First-principles data

WC gives w-BN(10$\bar{1}$0) (P6$_{3}$mc) (6.6-Å-thick slab) an EA of 1.39 eV. Experimentally, BN (cubic, F-43m) has an electron affinity of -0.3 eV.

DFT (PBE) gives the (110) surface of NbNO (I41md) (4.2 Å film) an EA of 4.48 eV.

PBEsol+D3 gives a 2D slab of BiSbI$_{6}$ (R3) (2 ML) an EA of 3.77 eV.

rSCAN predicts that rock-salt PbSe(001) (15.6-Å-thick slab) has an EA of 3.68 eV. As measured, PbSe (Fm-3m) has an electron affinity of 4.2 eV.